First-principles data

At the HSE06-D3//r²SCAN+rVV10 level, the CF<sub>2</sub> adsorption complex on an amorphous SiO<sub>2</sub> surface carrying Si-CH<sub>3</sub> groups (4.1 groups/nm²) (0.69 intact molecules per nm²) (remark: not checked against measurements; one small patch, and a learned potential made the glass; at best metastable, as a reacted form is lower in r2SCAN+rVV10) shows an E<sub>ad</sub> (negative values indicate attraction to the surface) of -0.28 eV.